crystal; space group; functional; result
BaCu4As3; P4/mmm; r2SCAN meta-GGA; "shear modulus 26.9 GPa; modulus of elasticity in tension 71.8 GPa; ν 0.34; theoretical density 6.79 g/cm^3; bulk modulus of elasticity 72.9 GPa; universal anisotropy 0.89"
PbZn4SiTeO10; Pnma; r2SCAN meta-GGA; "bulk/shear modulus ratio 2.23; longitudinal wave speed cL 5.49 km/s; transverse sound velocity 2.91 km/s; average sound velocity 3.25 km/s; Debye temperature (ΘD) 418 K; minimum phonon thermal conductivity 1.2 W/(m·K)"